DFT results

Calculations on a neutral Se vacancy in Ag2CdSnSeS3 (space group Cm) with r2SCAN+rVV10 yield a change of the net moment by a vacancy of 0.00 μB. Calculations on a B-for-Si substitution (B_{Si}) in tetragonal As4CdSi2Zn (space group I-4, #82) with the study of a defect (r2SCAN, against HSE06's band edges) yield a dopant's formation energy in mid-gap of 0.70 eV. Calculations on CsSnSe3 (space group P-1) with G0W0@r2SCAN (with r2SCAN's spin-orbit coupling added) yield a calculated least direct gap by G0W0 with spin-orbit coupling of 2.33 eV and a calculated excess of the least direct gap over the band gap by G0W0 with spin-orbit coupling of 0.10 eV. With r2SCAN+U, we obtain for monoclinic CrCuO6Te (space group Pc, #7) a shear modulus of 87 GPa and a Young's modulus of 227 GPa. Calculations on triclinic Ba3O11Te4 (space group P-1, #2) with DFT-HSE06 yield a calculated band gap of 4.4 eV. With DFT-r2SCAN, we obtain for La in dilute solid solution in tetragonal GaN4Ti8 (space group I4/m, #87) a heat of solution of La of 2.11 eV, a heat of solution of La at saturation of 2.36 eV and a change of volume by one atom of La of 13.4 Å³. With the study of adsorption in HSE06 (starting from r2SCAN's structures), we obtain for orthorhombic C2GaNb4(130) (space group Cmcm, #63) an adsorption energy of O by HSE06 of -2.184 eV. Calculations on orthorhombic AlAs2K2Na (space group Ibam, #72) with PBE0 yield a volume of 27 Å³ per atom.